First-principles data

1. Si3.4Al2.4Te28O66.3 glass: r2SCAN+rVV10 (remark: a learned potential made the glass) harmonic heat capacity (500 K) 0.462 J/(g K), harmonic heat capacity (600 K) 0.478 J/(g K)
2. FeGaZrB glass (atomic ratio Fe:Ga:Zr:B = 68:12:6:14): DFT (r2SCAN) (remark: a learned potential made the glass) harmonic heat capacity (100 K) 0.233 J/(g K), harmonic heat capacity (150 K) 0.318 J/(g K), harmonic heat capacity (200 K) 0.366 J/(g K), harmonic heat capacity (250 K) 0.395 J/(g K), harmonic heat capacity (300 K) 0.414 J/(g K), harmonic heat capacity (400 K) 0.435 J/(g K)
3. Hf22.1Al9.6La3.9O64.4 glass: r2SCAN+rVV10 (remark: a learned potential made the glass; this method failed its lab check; its conductivities tend to be low) Allen-Feldman thermal conductivity (600 K) 0.973 W/(m K)
4. amorphous La61Al39 oxide: r2SCAN+rVV10 (remark: a learned potential made the glass; this method failed its lab check; its conductivities tend to be low) Allen-Feldman thermal conductivity (100 K) 0.397 W/(m K), Allen-Feldman thermal conductivity (150 K) 0.539 W/(m K), Allen-Feldman thermal conductivity (200 K) 0.637 W/(m K), Allen-Feldman thermal conductivity (250 K) 0.704 W/(m K), Allen-Feldman thermal conductivity (400 K) 0.805 W/(m K), Allen-Feldman thermal conductivity (500 K) 0.836 W/(m K)
5. Si18.2B16.4Al1.8O63.6 glass: r2SCAN+rVV10 (remark: a learned potential made the glass; the cells have voids; this method failed its lab check; its conductivities tend to be low) Allen-Feldman thermal conductivity (600 K) 0.953 W/(m K)
6. AlN glass, Sn_{Al} center, mean over sites: hybrid DFT (HSE06) (remark: this method missed its lab check in oxides; a learned potential made the glass; only 3 of 6 sites gave a value) vertical level above valence band (charge +1 to 0) 3.31 eV, vertical level below conduction band (charge +1 to 0) 0.25 eV
7. a-Co₆₅Fe₁₅B₁₃Ta₇: DFT (r2SCAN) (remark: a learned potential made the glass) density 9.35 g/cm³
8. melt-quenched amorphous SiO₂–P₂O₅ (83 mol% SiO₂, 17 mol% P₂O₅): r2SCAN+rVV10 (remark: a learned potential made the glass) density 2.34 g/cm³